[DFT-PBEsol] trigonal CsLaZnF6 (space group P312): lowest optical-branch frequency at the BZ center (negative for an imaginary mode) = 30.70 cm^-1
[DFT (LDA)] orthorhombic Ga4PAsSb2 (space group Amm2): lowest optical-branch frequency at the BZ center (negative for an imaginary mode) = 44.44 cm^-1
[PET-OMat-S (machine-learned potential)] orthorhombic SrSn4Se4S (space group Immm): lowest optical-branch frequency at the BZ center (negative for an imaginary mode) = -47.21 cm^-1
[PET-MAD-S 1.6 (machine-learned potential)] trigonal InGaAlN3 (space group P3m1): lowest optical-branch frequency at the BZ center (negative for an imaginary mode) = 97.17 cm^-1
[DFT-PBEsol] rutile MgF2 (space group P42/mnm), +3% biaxial strain in the (110) plane: lowest optical-branch frequency at the BZ center (negative for an imaginary mode) = 99.24 cm^-1, direction-averaged optical dielectric constant = 2.034, n_∞ (orientational average) = 1.426 [measured: unstrained MgF2 (P42/mnm): refractive index 1.38 (at 500 nm); unstrained MgF2 (rutile, P42/mnm): electronic permittivity 1.9]
[DFT-r2SCAN] orthorhombic BaCaTi2O6 (space group Pmm2): lowest optical-branch frequency at the BZ center (negative for an imaginary mode) = -51.63 cm^-1
[PET-OMat-S (machine-learned potential)] CdAl2O4 (space group Imma): lowest optical-branch frequency at the BZ center (negative for an imaginary mode) = 78.34 cm^-1
[DFT-HSE06] monoclinic Nb2CoSb (space group P21/m) (remark: doubtful): lowest optical-branch frequency at the BZ center (negative for an imaginary mode) = 84.35 cm^-1
[MACE-MPA-0 (machine-learned potential)] cubic Ba2LaCoO6 (space group Fm-3m): lowest optical-branch frequency at the BZ center (negative for an imaginary mode) = 59.35 cm^-1
[DFT (LDA)] tetragonal Ru3Ni (space group P4/mmm): lowest optical-branch frequency at the BZ center (negative for an imaginary mode) = 147.7 cm^-1
[DFT-PBEsol] GaAl2PAs2 (space group Imm2), -3% biaxial strain in the (100) plane: lowest optical-branch frequency at the BZ center (negative for an imaginary mode) = 86.16 cm^-1, direction-averaged optical dielectric constant = 9.998, n_∞ (orientational average) = 3.162
[PET-OMat-S (machine-learned potential)] hexagonal CrAs2 (space group P63/mmc): lowest optical-branch frequency at the BZ center (negative for an imaginary mode) = 52.70 cm^-1